Q: What does GGA-PBEsol give for NbTa4 (I4/mmm)?
A: The bulk modulus is 203 GPa.

Task: estimate the GGA-PBEsol result for ScIn2AlO6 (C2/m).
Answer: bulk modulus 180 GPa

Q: What does PET-OMat-S (machine-learned potential) give for PtLa₂ (I4/mcm)?
A: The bulk modulus is 55 GPa.

Q: What does MACE-MPA-0 (machine-learned potential) give for CuMgBa₂ (R3m)?
A: The bulk modulus is 10 GPa.

Task: estimate the r²SCAN result for TaSb2N3 (P4/mmm).
Answer: bulk modulus 148 GPa

Q: What does rVV10 give for VSn2Se6 (R-3) (remark: not the ground state; doubtful)?
A: The bulk modulus is 41 GPa.

Q: What does PET-OMAD-S (machine-learned potential) give for SrLiP (Cmcm)?
A: The bulk modulus is 45 GPa.

Task: estimate the PET-OMAD-S (machine-learned potential) result for K2HfCl4Br2 (I4/m).
Answer: bulk modulus 11 GPa

Q: What does GGA-PBEsol give for SnSr₂Ba₃S₆ (C2)?
A: The bulk modulus is 48 GPa.

Task: estimate the GGA-PBEsol result for AuPt₂Mg₃ (P4/mmm).
Answer: bulk modulus 119 GPa

Task: estimate the r²SCAN result for Ca2RuPt3 (R-3m).
Answer: bulk modulus 150 GPa

Q: What does HSE give for GaAgZr₄ (I422)?
A: The bulk modulus is 110 GPa.